Computed values

formula & space group & system & theory & remark & result & measured \\
\hline
orthorhombic Ti2PbBaO6 & Amm2 & - & SCAN & - & V/N 12.6 Å^3/atom & - \\
tetragonal Ga3Co4Ni & P4/mmm & - & DFT-PBEsol & doubtful & magnetic moment per atom 0.27 μB per atom & - \\
orthorhombic Ir7OsNi2Fe2 & Cmm2 & - & HISS & - & magnetic moment per atom 0.96 μB per atom & - \\
rocksalt SrO & - & (110)-plane biaxial strain: +1% & TASK & - & harmonic average of the effective mass of holes over crystal directions 1.023 m_e & - \\
CdMn2GeO6 & R3 & - & DFT-PBEsol & doubtful & effective mass of electrons 1.09 m_e & - \\
Sc3Ni4Zn2 & C2/m & - & DFT-r2SCAN & - & electronic density of states near the Fermi level (within about 0.2 eV) 0.536 states/eV per atom & - \\
Ag2HgSnSSe3 & Cm & - & DFT-PBEsol & - & V/N 26.5 Å^3/atom & - \\
tetragonal Li5PTe & P4/mmm & - & vdW-DF3-opt2 & - & effective mass of electrons 0.43 m_e & - \\
AsTe2 & C2/m & - & WC & doubtful: it includes the strain energy of another functional's geometry & ΔH_f 0.05 eV atom⁻¹ & - \\
HfZrSi2O8 & Cm & - & DFT-r2SCAN & - & ΔH_f -3.28 eV atom⁻¹ & - \\
cubic IrMn3 & Pm-3m & - & DFT (LDA) & - & electronic density of states near the Fermi level (within about 0.2 eV) 1.401 states/eV per atom; average electron speed at the Fermi level 3.334 10⁵ m/s; maximum local spin moment 0.000 μ_B & ordered moment 2.6 μB (L12 (AuCu3 type), for Mn) \\
tetragonal NbFeBa2O6 & P4/mmm & P4/mmm configuration, 67% heteroatomic pairs & DFT-r2SCAN & - & D_calc 6.413 g/cc; avg. NN distance r_NN 2.172 Å & - \\